Computed values

When NiCo2Pt (space group P4/mmm, tetragonal) is calculated with RPA@PBEsol (remark: doubtful: it includes the strain energy of another functional's geometry), the ΔHf is -0.13 eV/atom.
We ran DFT-HSE06 on SrW2O6 (space group C2/m, monoclinic) ((001)-plane biaxial strain: -1%) (remark: without LO-TO splitting) and found that its highest phonon wavenumber at q = 0 (without LO–TO splitting) is 802 cm-1.
We ran mBEEF on CaWS4 (space group I41/a, tetragonal) and found that its ΔHf is -0.99 eV/atom.
We ran DFT-r2SCAN on LiC2Se2 (space group C2/m) and found that its electron effective mass is 0.53 mₑ.